Calculated properties

BaAg2SiS4 (space group I-42m), (001) surface
functional: r2SCAN+rVV10
surface formation energy: 0.5 J/m^2

AlPoI (space group Pmn2₁, orthorhombic)
functional: r2SCAN+rVV10
calculated E_gap: 2.4 eV